DFT results

amorphous InGaZnO4 (cooled at 270 K/ps), In atom (neighbours O at 2.02, 2.10, 2.12, 2.14 and 2.43 Å; nearest metal Zn at 2.89 Å; 2.45 Å from the defect) at an O vacancy (charge +2; the missing O was bonded to 2 In and 1 Zn; nearest metals Zn at 2.0 Å, In at 2.5 Å, In at 2.6 Å, Zn at 2.8 Å and Zn at 3.0 Å)
functional: LAK on r2SCAN geometries
remark: such values missed their lab check, which had only other elements; a learned potential made the glass; includes a lasting rearrangement of the glass
¹¹⁵In quadrupolar coupling constant C_Q: -131 MHz
quadrupolar asymmetry parameter ηQ: 0.74